{"formula": "Re3ON", "sg": "P-3m1", "xc": "r2SCAN", "calculated band gap [eV]": 0.0}
{"formula": "Zn4SbAsI2", "sg": "I-42m, tetragonal", "case": "temperature: 300", "xc": "Boltzmann equation in r2SCAN+rVV10", "mean lattice thermal conductivity at 300 K by the Boltzmann equation in r2SCAN [W/(m K)]": 1.94, "lattice thermal conductivity in its worst direction at 300 K by the Boltzmann equation in r2SCAN [W/(m K)]": 1.29, "ratio of the best direction's lattice thermal conductivity to the worst's at 300 K by the Boltzmann equation in r2SCAN": 1.76, "mean width of the phonons, as a share of their frequency, at 300 K by the Boltzmann equation in r2SCAN [%]": 4.24, "share of the lattice thermal conductivity that is tunnelling between modes at 300 K by the Boltzmann equation in r2SCAN [%]": 7.21}